Calculated properties

We ran PET-OMAD-S (machine-learned potential) on BiBa2I (R-3m) and found that its isotropic shear modulus μ (Hill approximation) is 10.95 GPa, its Young's modulus (Voigt–Reuss–Hill average) is 27.60 GPa, its stiffness matrix element C11 is 37.99 GPa, its stiffness matrix element C12 is 12.90 GPa, its stiffness matrix element C13 is 13.13 GPa and its stiffness matrix element C33 is 23.27 GPa.
We ran MACE-MPA-0 (machine-learned potential) on SnGaTi4N2 (P-6m2) (remark: without LO-TO splitting) and found that its ω_max(Γ) is 490 cm-1.